Task: estimate the HSE06 ΔSCF on r2SCAN+rVV10 geometries result for a C atom (bonded to 3 H and B; C-B 1.62 Å) of intact adsorbed BMe3 on clean α-Al2O3(0001) surface (coverage = 0.73/nm2) (remark: its lab check passed, but had no case like this).
Answer: C 1s BE (vs. E_vac of the adsorbate-free surface, one-point calibration to experiment) 288.50 eV

Q: What does DFT (PBEsol) give for the band of the antisymmetric deformation of CH3 bonded to C (6 modes per cell) at the reacting site after the step O-HfCl3* + tBuOH → O-HfCl2(OtBu)* + HCl (earlier: HfCl4 binds at O-H and loses Cl as HCl) on (101) surface of α-cristobalite SiO2 with 4.9 Q³ silanols/nm² (A_cell = 1.6 nm²) (remark: such values missed their lab check in r2SCAN+rVV10; the product may have lower forms)?
A: The intensity-weighted band centre (harmonic) is 1429 cm^-1.

Q: What does transition-state theory on rev-vdW-DF2 with r2SCAN+rVV10's prefactor give for F adatom on clean wz-ZnO(10-10), single-adatom limit (remark: the same calculation in r2SCAN+rVV10 missed its lab check on barriers)?
A: The site-to-site jump frequency per path along the second-easiest direction at 25 °C is 1.1e-16 s⁻¹, the site-to-site jump frequency per path along the second-easiest direction at 100 °C is 6.7e-11 s⁻¹, the site-to-site jump frequency per path along the second-easiest direction at 250 °C is 0.00026 s⁻¹ and the site-to-site jump frequency per path along the second-easiest direction at 400 °C is 1.2 s⁻¹.

Task: estimate the rev-vdW-DF2 result for HCOOH* → CHOH* + O* on Ru(0001) at a DMPD precoverage of 1.3 nm⁻² (1.59 nm² cell, dmpd: 2,4-dimethylpentadienyl) (remark: this method missed its lab check on clean surfaces' barriers).
Answer: E_a from the adsorbed reactant 0.63 eV

Q: What does LAK on r2SCAN geometries give for a Zn atom (bonded to 4 O; 2.91 Å from the defect) at interstitial H (charge +1; as a hydroxyl; nearest metals In at 2.5 Å, In at 2.6 Å, In at 2.7 Å, In at 2.8 Å and Zn at 2.9 Å) in a-InZnO (In:Zn = 5:1) (remark: such values missed their lab check; a learned potential made the glass)?
A: The electric quadrupole interaction constant C_Q(⁶⁷Zn) is -23.2 MHz.

Q: What does DFT (PBEsol) give for the [010] step on the (100) surface of platinum (Fm-3m, cubic) (stepped (701) face without reconstruction, monolayer steps, 13.7 Å terrace width, 11-coordinate Pt atom counting bonds up to 3.32 Å)?
A: The outward relaxation perpendicular to the vicinal surface relative to the bulk-terminated position is 0.08 Å, the average bond length change relative to bulk is -0.1 % and the occupied d-band center relative to the Fermi level is -3.19 eV.

Task: estimate the HSE06 on r2SCAN geometries result for the recoil ejection of Cl from the surface of hydroxylated monoclinic HfO2(001), with 7.6 bridging OH per nm², then modified (added HCl: 5.7 per nm²) (kick along the outward normal to the Cl atom, which has no covalent bonds to the surface and is outermost, 1.06 nm² cell at 0 K) (remark: not checked against measurements; it's an ion on the surface but leaves neutral, so this includes moving an electron).
Answer: energy cost of removing a neutral chlorine atom with all atomic positions fixed 5.52 eV

Q: What does PBEsol on HSE06 geometries give for Nb at the Zr position neighboring an O vacancy defect (Nb_Zr–Vac_O) in monoclinic zirconia (charge +2, spin 1/2, on the O site with 3 Zr at a mean 2.09 Å, about C1 symmetry, nucleus: Zr with 6 O at 2.04 to 2.24 Å, 3.57 Å from the atom with the most spin) (remark: hardly checked against measurements for such a metal; the isotropic part is numerically unsure by about 3 MHz; the isotropic part lacks core polarization)?
A: The a_iso(⁹¹Zr) is 4.21 MHz.